| compound | symmetry | theory | wavenumber of the lowest-lying optical phonon at the Brillouin zone centre (negative if imaginary) [1/cm] | strong optical absorption onset E_onset at 10 μm⁻¹ [eV] | imaginary part of the refractive index at 589 nm | refractive index at 193 nm |
|---|---|---|---|---|---|---|
| Ta2MoO8 | Cmm2 | DFT-PBEsol | -300.7 | 2.470 | 0.067 | 1.583 |